With HSE06, we obtain for a neutral Ta-on-Cr antisite in Ta3CrAl2C2 [P3m1] (32-atom cell) an average DOS within approximately ±0.4 eV of the Fermi level of 0.294 states/eV per atom.